First-principles data

r2SCAN+rVV10 gives tetragonal AlInP$_2$(112) [zincblende (110)] on a rhombohedral manganese titanate (01-12) substrate a work of separation of 1.01 J/m², a closest atomic contact across the interface of 1.74 Å and an interfacial dipole of 1.17 eV.

r2SCAN+rVV10 predicts that tetragonal Cu$_2$ZnSiTe$_4$(001) on a cubic aluminum phosphide (100) substrate has a work of separation of 0.658 J/m², a closest atomic contact across the interface of 2.24 Å and an interfacial dipole of -0.398 eV.

r2SCAN+rVV10 gives trigonal Ti$_6$O(0001) on a fcc copper(111) substrate, lattice match 4 a work of separation of 4.02 J/m², a closest atomic contact across the interface of 2.42 Å and a ΔΦ (Ti$_6$O relative to Cu) of -0.479 eV.

r2SCAN+rVV10 gives I-42m Cu2ZnGeS4(001) on P42/nmc ZrO2(001) a work of separation of 0.870 J/m², a closest atomic contact across the interface of 2.08 Å and an interfacial dipole of 0.203 eV.

r2SCAN+rVV10 gives hexagonal magnesium telluride (10-10) on a tetragonal AgYTe$_2$(100) substrate a work of separation of 0.616 J/m², a closest atomic contact across the interface of 2.85 Å and an interfacial dipole of -0.226 eV.

r2SCAN+rVV10 gives cubic strontium selenide (100) on a cubic germanium(100) substrate a work of separation of 0.588 J/m², a closest atomic contact across the interface of 2.67 Å and an interfacial dipole of -1.51 eV.

r2SCAN+rVV10 gives fcc gold(110) on a monoclinic HgCdO$_2$(11-1) substrate (remark: this method failed a lab check: work of separation) a work of separation of 1.03 J/m².

r2SCAN+rVV10 gives Fm-3m Mg2Ge(111) on Pna21 ZnGeN2(010) a work of separation of 1.58 J/m², a closest atomic contact across the interface of 1.98 Å and an interfacial dipole of -1.63 eV.